Computed values

| Formula | System | Functional | Remark | Electron-impact TICS at 70 eV [Å²] | Electron-impact TICS at 100 eV [Å²] | Electron-impact TICS at 200 eV [Å²] | Electron-impact TICS at 500 eV [Å²] | Electron-impact TICS at 1000 eV [Å²] |
|---|---|---|---|---|---|---|---|---|
| gaseous NiCl2(NHMe2) | name: dichloro(dimethylamine)nickel | binary-encounter-Bethe (BEB) theory on Hartree-Fock orbitals with an ωB97M-V threshold | not checked against measurements; its ionization threshold is unsure; Hartree-Fock's electronic state may differ from DFT's | 16.3 | 16.1 | 13.1 | 7.96 | 4.92 |
| gaseous TaOF2 | name: difluorooxotantalum | binary-encounter-Bethe (BEB) theory on Hartree-Fock orbitals with an ωB97M-V threshold | not checked against measurements; Hartree-Fock's electronic state may differ from DFT's | 6.58 | 6.91 | 6.18 | 4.00 | 2.53 |
| gaseous Te(iPr)F | name: fluoro(isopropyl)tellurium | binary-encounter-Bethe (BEB) theory on Hartree-Fock orbitals with an ωB97M-V threshold | not checked against measurements | 13.3 | 12.9 | 10.2 | 6.00 | 3.64 |
| gaseous MoCl5(NHtBu) | name: (tert-butylamido)pentachloromolybdenum | binary-encounter-Bethe (BEB) theory on Hartree-Fock orbitals with an ωB97M-V threshold | not checked against measurements; Hartree-Fock's electronic state may differ from DFT's | 30.7 | 29.9 | 23.7 | 13.9 | 8.39 |
| gaseous MoOClBr | name: bromochlorooxomolybdenum | binary-encounter-Bethe (BEB) theory on Hartree-Fock orbitals with an ωB97M-V threshold | not checked against measurements; Hartree-Fock's electronic state may differ from DFT's | 11.8 | 11.5 | 9.16 | 5.42 | 3.29 |
| gaseous SnCl2(NH3) | name: amminedichlorotin | binary-encounter-Bethe (BEB) theory on Hartree-Fock orbitals with an ωB97M-V threshold | not checked against measurements | 13.4 | 12.7 | 9.66 | 5.48 | 3.27 |
| gaseous YH3 | name: yttrium trihydride | binary-encounter-Bethe (BEB) theory on Hartree-Fock orbitals with an ωB97M-V threshold | not checked against measurements; Hartree-Fock's electronic state may differ from DFT's | 6.79 | 6.23 | 4.58 | 2.56 | 1.52 |
| gaseous FeCpCl | name: chloro(cyclopentadienyl)iron | binary-encounter-Bethe (BEB) theory on Hartree-Fock orbitals with an ωB97M-V threshold | not checked against measurements; Hartree-Fock's electronic state may differ from DFT's | 16.3 | 16.0 | 12.9 | 7.77 | 4.78 |
| gaseous BH2(NEt2) | name: (diethylamino)borane | binary-encounter-Bethe (BEB) theory on Hartree-Fock orbitals with an ωB97M-V threshold | not checked against measurements | 15.0 | 14.7 | 11.7 | 6.83 | 4.14 |
| gaseous SeBr4 | name: selenium tetrabromide | binary-encounter-Bethe (BEB) theory on Hartree-Fock orbitals with an ωB97M-V threshold | not checked against measurements | 19.1 | 17.9 | 13.3 | 7.45 | 4.42 |
| gaseous TiCpMe3 | name: (cyclopentadienyl)trimethyltitanium | binary-encounter-Bethe (BEB) theory on Hartree-Fock orbitals with an ωB97M-V threshold | not checked against measurements; Hartree-Fock's electronic state may differ from DFT's | 23.3 | 22.6 | 17.9 | 10.5 | 6.37 |
| gaseous GeFI3 | name: fluorotriiodogermane | binary-encounter-Bethe (BEB) theory on Hartree-Fock orbitals with an ωB97M-V threshold | not checked against measurements | 17.8 | 16.5 | 12.3 | 6.94 | 4.13 |
| gaseous CoCl(CO)3 | name: tricarbonylchlorocobalt | binary-encounter-Bethe (BEB) theory on Hartree-Fock orbitals with an ωB97M-V threshold | not checked against measurements; Hartree-Fock's electronic state may differ from DFT's; a ground state's spin is unsure | 12.4 | 12.8 | 11.2 | 7.14 | 4.50 |
| gaseous TeS2 | name: tellurium disulfide | binary-encounter-Bethe (BEB) theory on Hartree-Fock orbitals with an ωB97M-V threshold | not checked against measurements | 11.8 | 10.8 | 7.93 | 4.37 | 2.58 |
| gaseous Sn(SMe)4 | name: tetrakis(methanethiolato)tin | binary-encounter-Bethe (BEB) theory on Hartree-Fock orbitals with an ωB97M-V threshold | not checked against measurements | 30.5 | 28.7 | 21.7 | 12.2 | 7.29 |
| gaseous S(OH)(OEt) | name: ethoxo(hydroxo)sulfur | binary-encounter-Bethe (BEB) theory on Hartree-Fock orbitals with an ωB97M-V threshold | not checked against measurements | 11.5 | 11.4 | 9.33 | 5.60 | 3.43 |
| gaseous AlBr3(thf) | name: tribromo(tetrahydrofuran)aluminium | binary-encounter-Bethe (BEB) theory on Hartree-Fock orbitals with an ωB97M-V threshold | not checked against measurements | 24.7 | 23.6 | 18.3 | 10.5 | 6.32 |
| gaseous SiF3(StBu) | name: (tert-butanethiolato)trifluorosilane | binary-encounter-Bethe (BEB) theory on Hartree-Fock orbitals with an ωB97M-V threshold | not checked against measurements | 17.4 | 17.5 | 14.5 | 8.83 | 5.44 |
| gaseous Ge(OH)(acac) | name: (acetylacetonato)(hydroxo)germanium | binary-encounter-Bethe (BEB) theory on Hartree-Fock orbitals with an ωB97M-V threshold | not checked against measurements | 18.1 | 18.0 | 14.7 | 8.86 | 5.43 |
| gaseous Ta(SiCl3)Cl4 | name: tetrachloro(trichlorosilyl)tantalum | binary-encounter-Bethe (BEB) theory on Hartree-Fock orbitals with an ωB97M-V threshold | not checked against measurements; Hartree-Fock's electronic state may differ from DFT's | 26.3 | 25.5 | 19.9 | 11.5 | 6.91 |
| gaseous GeH2(SiH3) | name: dihydrido(silyl)germanium | binary-encounter-Bethe (BEB) theory on Hartree-Fock orbitals with an ωB97M-V threshold | not checked against measurements | 8.92 | 8.16 | 5.91 | 3.23 | 1.90 |
| gaseous SiFClI | name: chlorofluoroiodosilyl radical | binary-encounter-Bethe (BEB) theory on Hartree-Fock orbitals with an ωB97M-V threshold | not checked against measurements | 11.3 | 10.8 | 8.29 | 4.78 | 2.88 |
| gaseous AuMe(CNMe) | name: methyl(methyl isocyanide)gold | binary-encounter-Bethe (BEB) theory on Hartree-Fock orbitals with an ωB97M-V threshold | not checked against measurements; Hartree-Fock's electronic state may differ from DFT's | 15.2 | 14.9 | 12.1 | 7.24 | 4.43 |
| gaseous PdS | name: palladium monosulfide | binary-encounter-Bethe (BEB) theory on Hartree-Fock orbitals with an ωB97M-V threshold | not checked against measurements; Hartree-Fock's electronic state may differ from DFT's | 9.21 | 8.88 | 7.10 | 4.24 | 2.59 |